interstitial H in amorphous InGaZnO4 (cooled at 3 K/ps), 168-atom sample no. 5, Fermi level at the conduction band minimum, against ½H2 by DD-PBE0 (remark: a learned potential made the glass; not checked against measurements; includes a lasting rearrangement of the glass) → formation energy at the energetically preferred site for a hydroxyl beside a pair of trapped electrons, net charge -1 0.11 eV